First-principles data

At the r²SCAN level, PtVO4 [I41md] shows a net magnetization of 0.00 μB per atom.
At the r²SCAN level, Pr3P2Se [P-3m1, no. 164] (remark: 4f moments left out) shows a net magnetization of 0.00 μB per atom.
According to r²SCAN, Zr3HfO8 [I-42m, no. 121] has a net magnetization of 0.00 μB per atom.
At the r²SCAN level, LaRu4B4 [P42/n] shows a net magnetization of 0.00 μB per atom.
According to r2SCAN+rVV10, SnAg4Se5 [I4/m, no. 87] has a net magnetization of 0.00 μB per atom.
At the r²SCAN level, CoO2 [I4/m] shows a net magnetization of 0.00 μB per atom.
According to GGA-PBEsol, In9Ni13 [C2/m, no. 12] has a net magnetization of 0.00 μB per atom.
At the HSE06 level, Fe2GeO5 [P-1] shows a net magnetization of 0.00 μB per atom.
At the r²SCAN level, IrNd3 [Pnma, no. 62] (remark: 4f moments left out; the magnetic order is undecided) shows a net magnetization of 0.09 μB per atom.
At the r2SCAN+rVV10 level, InHg2AgSe4 [I-4, no. 82] shows a net magnetization of 0.00 μB per atom.
At the r²SCAN level, PdCaO2 [C2/m, no. 12] shows a net magnetization of 0.00 μB per atom.
According to r2SCAN+U+rVV10, double perovskite TiNiLa2O6 has a net magnetization of 0.00 μB per atom.